Computed values

## Be at the Mo Σ3 (111) symmetric tilt GB with [1-10] tilt axis (bcc), 0.69 nm² per solute atom
r2SCAN results
remark: this method missed its lab check
segregation energy from a substitutional site in bulk Mo (negative if bound) (most stable site): -1.39 eV